{"compound": "cyclo[CH(CH2CH3)CH2CH2CH2CH2] adsorbed on Rh(111)", "method": "r2SCAN+rVV10//rev-vdW-DF2", "remark": "the same calculation in rev-vdW-DF2 missed its lab check on binding energies; the slab's lower magnetic state isn't used", "adsorption Gibbs free energy ΔG_ads(T, p) at T = 200 °C and p = 10 Pa, harmonic approximation [eV]": 0.09, "adsorption Gibbs free energy ΔG_ads(T, p) at T = 300 °C and p = 10 Pa, harmonic approximation [eV]": 0.35, "adsorption Gibbs free energy ΔG_ads(T, p) at T = 400 °C and p = 10 Pa, harmonic approximation [eV]": 0.60}